With r²SCAN with HSE06 band edges, we obtain for C on N's site in Ba2BN2F in Pnma (site 4c at 0.31 0.25 0.74, in the growth that favours it most) a defect formation energy at mid-gap of 1.42 eV. Calculations on Si<sub>Zn</sub> in zinc silicate-III (Δμ at the growth limit of lowest defect ΔH<sub>f</sub>) with r²SCAN with HSE06 band edges (remark: further charges may be stable) yield a defect formation energy at mid-gap of 0.33 eV. With r²SCAN with HSE06 band edges, we obtain for N<sub>O</sub> in In<sub>2</sub>Ti<sub>2</sub>O<sub>7</sub> in C2/m (Wyckoff position 4i (0.43, 0, 0.73), at the chemical potential limit that most favours the defect) a defect formation energy at mid-gap of 2.64 eV. With r²SCAN+rVV10 with HSE06 band edges, we obtain for H<sub>i</sub> in AgCd<sub>2</sub>InSe<sub>4</sub> in I-42m (Δμ at the growth limit of lowest defect ΔH<sub>f</sub>) a defect formation energy at mid-gap of 1.22 eV. Calculations on Ni on Mg's site in geikielite (MgTiO3) in R-3 (in the growth that favours it most) with r²SCAN with HSE06 band edges (remark: further charges may be stable) yield a defect formation energy at mid-gap of 0.07 eV. With r²SCAN with HSE06 band edges, we obtain for Li<sub>Zn</sub> in Zn<sub>4</sub>BeS<sub>5</sub> in I-4m2 (4e site, x = 0, y = 0, z = 0.2, in the growth limit that most favours the defect) (remark: further charges may be stable) a defect formation energy at mid-gap of -0.34 eV. With r²SCAN with HSE06 band edges, we obtain for Sb<sub>Bi</sub> in Zr<sub>2</sub>Pt<sub>2</sub>GaBi in I-42d (Δμ at the growth limit of lowest defect ΔH<sub>f</sub>) a defect formation energy at mid-gap of -0.03 eV. With r²SCAN with HSE06 band edges, we obtain for interstitial H in Mg2CdO3 in P-3m1 (in the growth that favours it most) a defect formation energy at mid-gap of 0.80 eV. With r²SCAN with HSE06 band edges, we obtain for Si<sub>P</sub> in 2-manganese tetraphosphide (Wyckoff position 2i (0.4, 0.3, 0.96), at the chemical potential limit that most favours the defect) a defect formation energy at mid-gap of 0.44 eV. Calculations on La<sub>Sr</sub> in paracelsian-type SrGa<sub>2</sub>Si<sub>2</sub>O<sub>8</sub> (Δμ at the growth limit of lowest defect ΔH<sub>f</sub>) with r²SCAN with HSE06 band edges (remark: further charges may be stable) yield a defect formation energy at mid-gap of -0.65 eV. With r²SCAN+rVV10 with HSE06 band edges, we obtain for V<sub>Te</sub> in CdInSbTe in R3m (Δμ at the growth limit of lowest defect ΔH<sub>f</sub>) (remark: further charges may be stable) a defect formation energy at mid-gap of 1.53 eV. With r²SCAN with HSE06 band edges, we obtain for Cl on O's site in Ca3SiO in Imma (in the growth that favours it most) a defect formation energy at mid-gap of 2.09 eV.